We ran HSE06 on r²SCAN geometries on an In atom (bonded to 5 O at 2.06 to 2.18 Å) in amorphous 2:2:1 indium-gallium-zinc oxide (quenched sample no. 2, free of defects) (remark: such values missed their lab check, which had only other elements; a learned potential made the glass; the sign means little, as η is near 1) and found that its quadrupole coupling C_Q of ¹¹⁵In is 198 MHz.
We ran HSE06 on r²SCAN geometries on an In atom (bonded to 4 O at 2.02 to 2.15 Å) in low-density amorphous InGaZnO4 (5.24 g/cm³) (quenched sample no. 7, free of defects) (remark: such values missed their lab check, which had only other elements; a learned potential made the glass) and found that its quadrupole coupling C_Q of ¹¹⁵In is 230 MHz.